First-principles data

With HSE06, we obtain for the (010) face of Cd3ZnSe3Te [Cm] (8.6 Å thin film) an electron affinity of 3.78 eV.